ωB97X-D3(BJ) run on gaseous Ge(NH2)3, name: triamidogermanium finished: germanium–nitrogen distance (centre to ligand) = 1.849 angstrom, θ_N-Ge-N = 105 degrees
B3LYP-D4/C-PCM run on first transition state in the aqueous cleavage of the Ge-N bond of Ge(OH)3-NHGeH3 (a cluster model of germanium oxynitride) by acid hydrolysis with H3O⁺, 3 further explicit waters, etchant at 1 mol/L, associative path; at this point: Ge-O forms finished: interatomic distance r(Ge-N) for the bond to the departing group = 1.928 angstrom, absolute value of the imaginary frequency = 94 cm-1, interatomic distance r(Ge-O) for the developing bond = 2.825 angstrom, ∠(incoming group···central atom–leaving group) = 169 degrees
B3LYP-D4/C-PCM run on second intermediate in the aqueous cleavage of the Ge-N bond of Ge(OH)3-NHGeH3 (a cluster model of germanium oxynitride) by OH⁻, 3 further explicit waters, etchant at 1 mol/L, associative path; at this point: adduct finished: interatomic distance r(Ge-N) for the bond to the departing group = 2.081 angstrom
PBE0-D3(BJ) run on gaseous Ge(NHtBu)4 finished: r(Ge-N) between the central atom and the ligand = 1.830 angstrom, intrinsic atomic orbital charge on the central Ge = 1.31 e, net atomic charge of the central germanium atom by Bader partitioning = 2.22 e
B3LYP-D4/C-PCM run on Ge(OH)3-NHGeH3(aq), initial state, bond at the dash not yet attacked finished: interatomic distance r(Ge-N) for the bond to the departing group = 1.799 angstrom
B3LYP-D4/C-PCM run on intermediate in the aqueous cleavage of the Ge-N bond of Ge(OH)3-NHGe(OH)3 (a cluster model of the oxidised surface of a nitride of Ge) by HCl, 3 further explicit waters, etchant at 1 mol/L, its parts already together, associative path; at this point: adduct finished: interatomic distance r(Ge-N) for the bond to the departing group = 2.038 angstrom, length of the new Ge-Cl bond = 2.354 angstrom, angle of the new bond relative to the bond to the leaving group = 179 degrees